DFT results

## O-modified W(110) (4.7 O nm⁻² added to the bare surface), recoil ejection of WO from the surface, 16.07 eV outward recoil normal to the surface applied to all of WO including shared ligands, one trajectory, 10 W-W, 1 W-O, 2 O-W bonds to the surface, W 1.15 Å below the highest atom, A = 0.85 nm², T = 0 K, fragment tracked as kicked atoms plus retained ligands, lost pieces excluded
r²SCAN molecular dynamics results
kinetic energy of the departing fragment along the normal (at 133.54 fs): 2.74 eV
kinetic energy of the departing fragment along the normal (at 166.64 fs): 1.53 eV
kinetic energy of the departing fragment along the normal (at 207.06 fs): 1.25 eV

## monolayer of MoS2, then modified (S replaced by 2 O: 5.7 per nm²), recoil ejection of SO2 from the surface, centre-of-mass kick of 1.678 eV on SO2 along the outward normal, anchored by 2 S-O bonds, S 0.71 Å under the highest atom, 1.40 nm² cell, 0 K, one trajectory, fragment defined as the kicked atoms plus attached ligands, excluding any that came off
r²SCAN molecular dynamics results
remark: may be off, as the trajectory didn't conserve energy well
kinetic energy of the departing fragment along the normal (at 596.02 fs): 0.08 eV

## initially bare Al(111), then modified (added Cl: 10.9 per nm²), recoil ejection of AlCl2 from the surface, kick along the outward normal to the group AlCl2 as a whole, which has 2 Al-Cl bonds to the surface and whose Al lies 1.96 Å below the highest atom, 0.83 nm² cell at 0 K, one trajectory after a recoil of 3.154 eV, the departing fragment being the kicked atoms with any ligands that hung on them, less any that have broken away
r²SCAN molecular dynamics results
kinetic energy of the departing fragment along the normal (at 666.4 fs): 0.03 eV